Simulation summary

1. cubic Laves phase ZrCo2: LDA net magnetization 0.0 μ_B/atom
2. orthorhombic Sr2Co2O5 (Ima2): BEEF-vdW net magnetization 0.1 μ_B/atom